Calculated properties

Task: estimate the r2SCAN+rVV10 result for the reaction RuO4 → RuO3* + O* at a full inhibitor layer of pyridine (bound by pyridine → pyridine*; 2.5 per nm²), less one molecule per cell, on clean (0001) surface of ruthenium (A = 1.57 nm² per cell) (remark: not checked against measurements; from a constrained structure, not a true saddle).
Answer: energy of the transition state with respect to the separated reactants -5.55 eV and ΔETS, inhibited minus uninhibited surface, each at its best site -0.29 eV

Task: estimate the HSE06-D3(BJ)//r2SCAN+rVV10 result for the reaction [C5H7O2]* + HfCpCl3 → Cl* + [C5H7O2]Hf(C5H5)Cl2 (HfCpCl3 = trichloro(cyclopentadienyl)hafnium) at a full inhibitor layer of acetylacetone (enol) (bound by Hacac + NH2* → C5H7O2* + NH3; 3.4 per nm²) on amorphous Si3N4 with 4.3 NH2 and 4.3 NH per nm² (1.16 nm² cell) (remark: not checked against measurements; from a constrained structure, not a true saddle; its edge-sharing tetrahedra may be unusually reactive; one patch of a glass that a learned potential made; the slab has a lower form).
Answer: energy of the transition state with respect to the separated reactants 3.37 eV and Ea from the adsorbed state 4.53 eV

Task: estimate the optB88-vdW//r2SCAN+rVV10 result for the reaction O-H* + WF6 → O-WF5* + HF at a full inhibitor layer of acetic acid (bound by AcOH + OH* → C2H3O2* + H2O; 3.4 per nm²), less one molecule per cell, on a-SiO2 slab with 4.1 surface OH per nm² (A = 1.45 nm² per cell) (remark: not checked against measurements; one patch of a glass that a learned potential made; the slab has a lower form).
Answer: energy of the transition state with respect to the separated reactants 0.44 eV, Ea from the adsorbed state 0.96 eV, ΔETS, inhibited minus uninhibited surface, each at its best site 0.33 eV, ΔE_rxn (separated reactants → adsorbed products) -0.56 eV and reaction energy from the separated reactants to the separated products -0.12 eV

Task: estimate the r2SCAN+rVV10 result for the reaction [C2H5O]* + HfCl4 → Cl* + [C2H5O]HfCl3 at a full inhibitor layer of ethanol (bound by EtOH → C2H5O* + ½ H2; 6.7 per nm²), less one molecule per cell, on clean (110) surface of tungsten (A = 1.48 nm² per cell) (remark: not checked against measurements; from a constrained structure, not a true saddle; the reference layer relaxed to a lower form; the top may be a constrained point on the way into the layer).
Answer: energy of the transition state with respect to the separated reactants 0.56 eV

Task: estimate the HSE06-D3(BJ)//r2SCAN+rVV10 result for the reaction O-[C4H12NSi]* + Mo(NtBu)2(NMe2)2 → O-Mo(NtBu)2(NMe2)* + [C4H12NSi]NMe2 (Mo(NtBu)2(NMe2)2 = bis(tert-butylimido)bis(dimethylamido)molybdenum) at a full inhibitor layer of bis(dimethylamino)dimethylsilane (bound by SiMe2(NMe2)2 + H* → SiC4H12N* + C2H7N; 1.8 per nm²), less one molecule per cell, on amorphous Al2O3 with 7.2 OH per nm² (1.11 nm² cell) (remark: not checked against measurements; an unconfirmed saddle; one patch of a glass that a learned potential made; other bonds change too; the slab has a lower form).
Answer: energy of the transition state with respect to the separated reactants 0.45 eV